Simulation summary

Q: What does LAK on r2SCAN geometries give for an O atom (bonded to 2 In and 1 Zn; 2.84 Å from the defect) at interstitial H (charge +1; as a hydroxyl; nearest metals Ga at 2.3 Å, Zn at 2.6 Å, Zn at 2.7 Å, Ga at 2.9 Å and In at 3.1 Å) in low-density amorphous structure of InGaZnO4 at 5.53 grams per cubic centimetre (remark: such values missed their lab check; a learned potential made the glass)?
A: The C_Q(¹⁷O) is 4.40 MHz.